orthorhombic InBiO4 [Cmcm, No. 63]
functional: HSE06
remark: doubtful: the cell is unstable against strain in DFT
G_VRH: 16.16 GPa
Young's modulus (Voigt–Reuss–Hill average): 44.44 GPa
Voigt-Reuss-Hill Poisson ratio ν_VRH: 0.375
aggregate compressional wave velocity VP: 3.406 km s⁻¹
transverse wave speed cT in a polycrystalline solid: 1.522 km s⁻¹
θD^el: 205.5 K

Ag7Cu [C2/m]
functional: vdW-DF-cx
remark: doubtful: it includes the strain energy of another functional's geometry
E_form: 0.04 eV atom⁻¹

orthorhombic Pt2Al [Pmma, No. 51], -2% biaxial strain in the (100) plane
functional: MEAM (force field)
E(ε) − E(0): 12.73 meV per atom
mean biaxial stress (tension positive): -7.011 GPa

tetragonal HfTiRuFe [P4mm, No. 99]
functional: r2SCAN
atomic volume: 14.8 Å3/atom

rhombohedral SrBiFeNbO6 [R3, No. 146], -2.25% biaxial strain in the (0001) plane
functional: PBEsol+U
calculated electronic band gap: 1.86 eV

orthorhombic C3H5N3O8 [Cmc21, No. 36], at 8 GPa
functional: r²SCAN+D4
remark: doubtful
mh* (harmonic average over directions): 3.869 mₑ

rhombohedral La3Au3Bi2AsH3 [R3, No. 146]
functional: HSE06
calculated electronic band gap: 0.81 eV

monoclinic sulfur trioxide (SO3) [P21/c, No. 14], +3% biaxial strain in the (001) plane
functional: rev-vdW-DF2
lowest photon energy hν with α ≥ 10 μm⁻¹: 5.872 eV
reflectivity at 589 nm: 7.654 %
refractive index at a wavelength of 589 nm: 1.765
extinction coefficient at 589 nm: 0.000
refractive index at a wavelength of 193 nm: 2.428
extinction coefficient at 193 nm: 0.399

tetragonal Fe5Si [P4/mmm, No. 123]
functional: MS1
E_form: -0.10 eV atom⁻¹

tetragonal BaSb2Nb2O9 [I4/mmm, No. 139]
functional: r²SCAN+D3(BJ)
effective mass of electrons: 0.44 mₑ

ScAuIn [P-62m]
functional: HSE12s
calculated electronic band gap: 0.00 eV

trigonal Hf3S2Se2Te2 [P3m1, No. 156]
functional: LDA
near-Fermi-level density of states (DOS, window half-width ≈ 0.2 eV): 0.238 states/eV per atom